Task: estimate the HISS result for W_Hf in monoclinic HfO₂ (net spin 2 μB at charge -2 and 1 μB at charge -3, in a metastable form at charge -2) (remark: one charge is never the lowest (negative U); the same atoms are lower as another defect; from an extrapolated curve; such values missed their lab check).
Answer: relaxation energy (charge -3, from the geometry of charge -2) 3.08 eV

Q: What does r²SCAN give for interstitial Ir in beta-Si3N4 (space group P63/m) (net spin 0 μB at charge -1 and 1 μB at charge -2) (remark: one charge is never the lowest (negative U); from an extrapolated curve; such values missed their lab check)?
A: The relaxation energy (charge -2, from the geometry of charge -1) is 1.62 eV and the Huang Rhys factor (charge -2, from the geometry of charge -1) is 74.

Q: What does r²SCAN give for Cr_Si in 4H-SiC (space group #186) (on the quasi-cubic site of Si, net spin 3 μB at charge -1 and 4 μB at charge -2) (remark: one charge would lose its carrier to a band; such values missed their lab check)?
A: The relaxation energy (charge -1, from the geometry of charge -2) is 0.28 eV, the Huang Rhys factor (charge -1, from the geometry of charge -2) is 3.5, the effective phonon energy (charge -1, along the -1/-2 configuration coordinate) is 69 meV, the relaxation energy (charge -2, from the geometry of charge -1) is 0.27 eV, the Huang Rhys factor (charge -2, from the geometry of charge -1) is 3.4 and the effective phonon energy (charge -2, along the -1/-2 configuration coordinate) is 66 meV.

Q: What does DD-r2SCAN give for Siᵢ in alpha-quartz SiO₂ (net spin 0 μB at charge +4 and 1 μB at charge +3, in a metastable form at charge +3) (remark: one charge is never the lowest (negative U); an unsure charge correction; such values missed their lab check)?
A: The relaxation energy (charge +4, from the geometry of charge +3) is 3.80 eV.

Q: What does DD-r2SCAN give for V_Ga in wurtzite GaN (net spin 3 μB at charge 0 and 2 μB at charge -1) (remark: the spin is unsure; such values missed their lab check)?
A: The relaxation energy (charge 0, from the geometry of charge -1) is 0.53 eV, the Huang Rhys factor (charge 0, from the geometry of charge -1) is 12, the effective phonon energy (charge 0, along the 0/-1 configuration coordinate) is 35 meV, the relaxation energy (charge -1, from the geometry of charge 0) is 0.55 eV, the Huang Rhys factor (charge -1, from the geometry of charge 0) is 12 and the effective phonon energy (charge -1, along the 0/-1 configuration coordinate) is 37 meV.

Task: estimate the r²SCAN result for the V_Si-Al_Si complex in diamond cubic Si (space group #227) (net spin 1 μB at charge 0 and 2 μB at charge -1) (remark: the spin is unsure; such values missed their lab check).
Answer: relaxation energy (charge 0, from the geometry of charge -1) 0.02 eV, Huang Rhys factor (charge 0, from the geometry of charge -1) 0.67, effective phonon energy (charge 0, along the 0/-1 configuration coordinate) 27 meV, relaxation energy (charge -1, from the geometry of charge 0) 0.02 eV, Huang Rhys factor (charge -1, from the geometry of charge 0) 0.71 and effective phonon energy (charge -1, along the 0/-1 configuration coordinate) 28 meV

Q: What does HSE06 give for a vacancy of Si in HfSiO4 (space group I41/amd) (net spin 3 μB at charge +1 and 2 μB at charge 0) (remark: the same atoms are lower as another defect; the spin is unsure; such values missed their lab check)?
A: The relaxation energy (charge +1, from the geometry of charge 0) is 1.42 eV, the Huang Rhys factor (charge +1, from the geometry of charge 0) is 44, the effective phonon energy (charge +1, along the +1/0 configuration coordinate) is 28 meV, the relaxation energy (charge 0, from the geometry of charge +1) is 1.38 eV, the Huang Rhys factor (charge 0, from the geometry of charge +1) is 37 and the effective phonon energy (charge 0, along the +1/0 configuration coordinate) is 32 meV.

Task: estimate the DD-r2SCAN result for the V_Zn-V_O complex in InGaZnO₄ (space group #10) (with its cations ordered, on the O site with 2 Ga + 2 Zn neighbours at a mean 1.99 Å, net spin 0 μB at charge +2 and 1 μB at charge +1, in a metastable form at charge +2) (remark: may be a broken-symmetry spin state; one charge is never the lowest (negative U); such values missed their lab check).
Answer: relaxation energy (charge +2, from the geometry of charge +1) 1.19 eV and relaxation energy (charge +1, from the geometry of charge +2) 1.26 eV

Q: What does DD-r2SCAN give for Ni_Ge in Ge-I (net spin 1 μB at charge -1 and 2 μB at charge -2) (remark: the spin is unsure; such values missed their lab check)?
A: The relaxation energy (charge -1, from the geometry of charge -2) is 0.05 eV, the Huang Rhys factor (charge -1, from the geometry of charge -2) is 4.4, the effective phonon energy (charge -1, along the -1/-2 configuration coordinate) is 11 meV, the relaxation energy (charge -2, from the geometry of charge -1) is 0.06 eV, the Huang Rhys factor (charge -2, from the geometry of charge -1) is 5.1 and the effective phonon energy (charge -2, along the -1/-2 configuration coordinate) is 12 meV.

Task: estimate the HSE06 result for C on N's site in wurtzite AlN (space group P63mc) (net spin 0 μB at charge +3 and 1 μB at charge +2) (remark: one charge is never the lowest (negative U); the spin is unsure; such values missed their lab check).
Answer: relaxation energy (charge +3, from the geometry of charge +2) 1.27 eV, Huang Rhys factor (charge +3, from the geometry of charge +2) 25, effective phonon energy (charge +3, along the +3/+2 configuration coordinate) 45 meV, relaxation energy (charge +2, from the geometry of charge +3) 1.42 eV, Huang Rhys factor (charge +2, from the geometry of charge +3) 28 and effective phonon energy (charge +2, along the +3/+2 configuration coordinate) 47 meV

Task: estimate the HSE06 result for Co on Zr's site in monoclinic ZrO2 (space group P21/c) (net spin 5 μB at charge 0 and 4 μB at charge -1) (remark: from an extrapolated curve; such values missed their lab check).
Answer: relaxation energy (charge 0, from the geometry of charge -1) 1.08 eV and Huang Rhys factor (charge 0, from the geometry of charge -1) 29